First-principles data

Task: estimate the PBE0-D3(BJ)/SMD//B3LYP-D4 result for the aqueous cleavage of the Hf-O bond of Hf(OH)3-OHf(OH)3 (a cluster model of HfO2) by water (helped by NH3) (3 further explicit waters, etchant at 1 mol/L, hydrolysis) (remark: this method missed its lab check; the metal has fewer neighbors than in many solids, so may react far more easily than its film; the metal may hold too few waters; ωB97M-V's barriers on metals are below measured ones; forms with a further bridge, which can be much lower, were left out).
Answer: activation free energy at 25 °C (largest rise from the reactants or any earlier minimum) 52.5 kJ/mol and common logarithm of the transition-state theory (TST) rate per bond per second in 1 molar etchant at 25 °C 3.6

Task: estimate the r²SCAN-D4//ωB97X-D3(BJ) result for gaseous CH2FI (name: fluoroiodomethane) (remark: this method's mean absolute error is over its lab check's limit).
Answer: VIE 9.71 eV

Q: What does r²SCAN on r²SCAN+rVV10 geometries give for a C atom (bonded to 3 H and Si; one of 3 alike) of intact adsorbed SiMe3(OMe) on bare Ru(0001) surface (adsorbed at an areal density of 0.99/nm²) (remark: the hole is probably overscreened in this small cell; a charge-transfer final state, so the main line may lie higher)?
A: The net Bader charge of the core-ionized carbon atom, core-hole charge included is -1.43 e and the Bader electrons gained by the adsorbate upon core-hole creation (overestimates the charge transfer) is 0.51.

Q: What does HSE06-D3(BJ)//r²SCAN+rVV10 with a CCSD(T) cluster correction give for the etch step (*O)3SiF + HF(g) + iPrOH(g) → (*O)2SiF2 + *OH + CH3(CH(CH3)(OH))(g) (HF breaking the Si-O back bond, with iPrOH as the proton's relay) on α-cristobalite SiO$_2$(101) surface with 4.9 single silanols/nm² (1.63 nm² slab model) (remark: r2SCAN+rVV10 missed its lab check on barriers; a higher saddle may lie on the way; a lower path may exist)?
A: The barrier height ΔE‡ above the adsorbed pre-reaction complex is 1.59 eV, the E$_{TS}$ (relative to separated reactants) is 0.28 eV and the backward barrier from the surface-bound products is 0.80 eV.

Q: What does RPBE on rescaled rev-vdW-DF2 geometries give for nitrogen in-diffusion at Rh(100) (N at 1.7 at./nm², from its strongest binding site on the surface to its strongest within 2.15 Å below it)?
A: The ZPE-uncorrected overall barrier is 1.57 eV.

Task: estimate the transition-state theory on HSE06-D3(BJ)//r²SCAN+rVV10 result for the reaction SiH2Cl* → SiHCl* + H* (decomposition of an adsorbed fragment; the group's H moves to a surface Si atom that is three or more bonds from its site, and its Si atom bonds to a surface Si atom that is two bonds from its site) at the two atoms of one dimer (Si-SiH2Cl and Si-Cl) on otherwise clean Si(001)-2×1 under −1.5% in-plane strain (lateral cell area of 2.29 nm²) (remark: r2SCAN+rVV10 missed its lab check on barriers; a lower path may exist).
Answer: log₁₀ of the first-order rate constant for barrier crossing at 400 °C, in s⁻¹ 0.4, log₁₀ of the first-order rate constant for barrier crossing at 600 °C, in s⁻¹ 3.1, log₁₀ of the first-order rate constant for barrier crossing at 800 °C, in s⁻¹ 4.9 and log₁₀ of the first-order rate constant for barrier crossing at 1000 °C, in s⁻¹ 6.0

Q: What does LAK on r²SCAN geometries give for an O atom (bonded to 1 In, 1 Ga and 1 Zn; 2.94 Å from the defect) at interstitial H (charge -1; as H on metal; nearest metals In at 1.9 Å, In at 2.0 Å, Zn at 3.3 Å, Zn at 3.3 Å and Ga at 3.3 Å) in non-crystalline InGaZnO$_4$ (remark: such values missed their lab check; a learned potential made the glass; usually not the lowest form at this charge; the sign means little, as η is near 1)?
A: The ¹⁷O QCC (C_Q) is 3.61 MHz.

Q: What does r²SCAN ΔSCF give for a Ga atom (with a share of the trapped electrons; neighbours O at 1.84, 1.91 and 1.92 Å; nearest metal In at 2.62 Å; 1.52 Å from the defect) at an O vacancy (charge 0; the missing O was bonded to 2 In and 1 Ga; nearest metals Ga at 1.5 Å, In at 1.7 Å, In at 2.7 Å, Ga at 3.1 Å and Ga at 3.2 Å) in amorphous oxide of In and Ga in the atomic ratio 1:1 (remark: not checked against measurements; a learned potential made the glass)?
A: The Ga 2p core-level shift (CLS) from the mean Ga binding energy in the pristine film is -0.22 eV.

Task: estimate the ωB97M-V/SMD//B3LYP-D4 with 12 explicit outer waters result for [In(H$_2$O)$_6$]³⁺(aq) + C$_2$H$_2$N$_3$⁻(aq) ⇌ [In(C$_2$H$_3$N$_3$)(OH)(H$_2$O)$_4$]²⁺(aq) + H$_2$O (ligand, in any protonation state: 1,2,4-triazole) (remark: this method missed its lab check; the method's mean absolute error on like measurements is 1.8 log units).
Answer: log10 K$_{assoc}$ at T = 25 °C 8.0 and standard reaction Gibbs energy at 25 °C -45.9 kJ/mol

Task: estimate the DFT (r2SCAN) result for O_i defect in amorphous In-Zn oxide, cation ratio In:Zn = 2:1 (charge 0, as a peroxide ion, with O bonded to In at 2.07 Å, In at 2.37 Å, and O bonded to Zn at 2.02 Å, In at 2.26 Å, In at 2.28 Å) (remark: a learned potential made the glass).
Answer: internuclear separation of the bonded O–O pair 1.475 angstrom, largest harmonic vibrational wavenumber with only the defect atoms free to move 858 cm-1 and mean Bader charge on those oxygen atoms -0.70 e

Task: estimate the HSE06 + Boltzmann transport with a constant mean free path result for rocksalt scandium phosphide [Fm-3m, no. 225] (DFT-r2SCAN optimised crystal structure) (remark: the same calculation in r2SCAN missed its lab check; the mean Hall coefficient's sign depends on the scattering that is assumed).
Answer: weak-field ordinary Hall coefficient at 295 K -7.52 ×10⁻¹⁰ m³/C

Q: What does HSE06-D3(BJ)//r²SCAN+rVV10 give for the reaction O-H* + Hf(MeCp)2Me2 → O-Hf(MeCp)2Me* + CH4 (Hf(MeCp)2Me2 = dimethylbis(methylcyclopentadienyl)hafnium) at a full inhibitor layer of aniline (bound by aniline + OH* → C6H6N* + H2O; 4.2 per nm²), less one molecule per cell, on amorphous HfO2 with 6.7 OH per nm² (1.19 nm² cell) (remark: not checked against measurements; a surface atom is drawn up, over an unknown barrier; one patch of a glass that a learned potential made)?
A: The adsorbed-product state energy with respect to the isolated reactants is -0.19 eV and the energy of the separated products relative to the separated reactants is -0.35 eV.

Task: estimate the rev-vdW-DF2 result for an ordered monolayer of the alcohol C18H38O (R-OH → RO* + H*, R = octadecyl, H* on a surface anion) on ZrO$_2$(-111) (monoclinic, clean surface) (packing density 4.51 molecules/nm², 2 per supercell) (remark: not checked against measurements; protons moved, so the layer isn't quite the equation's product).
Answer: grafting energy per molecule from the vapour onto the ungrafted surface (favourable when negative) -2.69 eV and ΔE$_{rxn}$ per unit area (vs uncoated surface + gas, negative if exothermic) -12.1 eV/nm²

Task: estimate the DFT (PBEsol) result for pseudomorphic Ta on bare θ-TaN(0001), ending in Ta (remark: the same calculation in r2SCAN+rVV10 missed its lab check on wetting).
Answer: energy per atom to add ML 1, referenced to strain-free bulk metal (negative if wetting) -0.16 eV, per-atom energy of added monolayer 2 with the unstrained bulk metal as zero 0.09 eV, per-atom energy of added monolayer 3 with the unstrained bulk metal as zero 0.11 eV, Δγ = (E$_{ML}$/sub − E$_{sub}$ − N E$_{bulk}$)/A -0.34 J/m2 and −E$_{ads}$ per atom for the first monolayer, relative to free atoms (positive = bound) 9.09 eV

Task: estimate the transition-state theory on r²SCAN+rVV10 result for the reaction [C5H7O2]* + Mo(C6H6)2 → [C5H7O2]Mo(C6H6)* + C6H6 at a full inhibitor layer of acetylacetone (enol) (bound by Hacac → C5H7O2* + ½ H2; 3.3 per nm²) on pristine Mo(110) (1.54 nm² supercell, gas pressure 10 Pa) (remark: not checked against measurements; a structure isn't fully relaxed; from a constrained structure, not a true saddle; the true top may be higher; with estimated vibrations).
Answer: log10 of the reactive uptake coefficient at 250 °C -19.3

Q: What does optB88-vdW//rev-vdW-DF2 give for the elementary step SiCl$_3$F* + * → SiCl$_3$* + F* on tetragonal WSi$_2$(112) with Si termination (remark: not checked against measurements)?
A: The reaction energy E$_{rxn}$, non-interacting separate adsorbates is -1.28 eV.